According to r2SCAN+rVV10, SiCl4 adsorbed on β-Si3N4(0001) bearing 6.0 Si–H bonds and 6.0 NH groups per nm² (coverage 0.67 per nm², intact) has a Bader net charge on the adsorbed molecule or its fragments of 0.00 e and a vacuum-level change caused by the adsorbate of -0.04 eV.

At the r2SCAN molecular dynamics level, one impact of a neutral 30 eV Ar atom on (0001) plane of graphite (incident along the normal, aimed at a point 0.1 Å from the highest C atom, on a line that passes 0.10 Å from C at the top and 1.36 Å from C at the top, slab at 0 K, depths below the host's highest atom, negative above it) (remark: one trajectory, not a mean) shows a net potential-energy increase ΔEp after 67.8 fs of 14.84 eV, a net potential-energy increase ΔEp after 83.1 fs of 12.23 eV, a net potential-energy increase ΔEp after 95.7 fs of 13.09 eV, a net potential-energy increase ΔEp after 108 fs of 16.40 eV and a net potential-energy increase ΔEp after 149.4 fs of 6.60 eV.

According to ωB97X-D3(BJ), gaseous W(vinyl)Cl5 (name: pentachloro(vinyl)tungsten) has a ZPVE of 1.320 eV.

At the r2SCAN with semicore states level, an In atom (bonded to 6 O at 2.13 to 2.40 Å) in a-InGaZnO (In:Ga:Zn = 10:1:1) (defect-free, quenched sample 4) (remark: such values missed their lab check, which had only other elements; a learned potential made the glass) shows a ¹¹⁵In C_Q of 223 MHz.

At the vdW-DF2 level, phenol adsorbed on Ir(111), with a quarter layer of O in fcc hollows (2×2) (coverage 0.98 per nm², intact) (remark: not checked against measurements; a bond of the surface opens) shows an adsorption energy (negative if bound) of 0.24 eV.

According to ωB97M-V//ωB97X-D3(BJ), the unimolecular decomposition IrOCl⁻ → Cl + IrO⁻ in vacuum (remark: not checked against measurements; a ground state's spin is unsure) has a dissociation energy (T = 0 K) of 4.80 eV.

According to rev-vdW-DF2, CH2CHCCH/MoSi2(10-11) (hexagonal phase, Si termination) (remark: this method missed its lab check on binding energies) has a ΔG of adsorption at 200 °C and a pressure of 10 Pa, harmonic adsorbate model of -2.01 eV, a ΔG of adsorption at 300 °C and a pressure of 10 Pa, harmonic adsorbate model of -1.69 eV and a ΔG of adsorption at 400 °C and a pressure of 10 Pa, harmonic adsorbate model of -1.37 eV.

According to transition-state theory on HSE06-D3(BJ)//r2SCAN+rVV10, the reaction O-H* + MoCl5 → O-MoCl4* + HCl at a full inhibitor layer of 3-hexyne (bound by hexyne + H* → C6H11*; 2.7 per nm²) on non-crystalline TiO2 with 4.1 surface OH groups per square nanometer (1.46 nm² cell, gas at 10 Pa) (remark: not checked against measurements; from a constrained structure, not a true saddle; one patch of a glass that a learned potential made; with estimated vibrations) has an activation energy of the reaction from the adsorbed state, from the local Arrhenius slope at 400 °C of 0.77 eV, a log10 of the rate constant from the adsorbed state in s⁻¹ at 400 °C of 7.4 and a lg of the reactive collision probability at the surface at 400 °C of -2.0.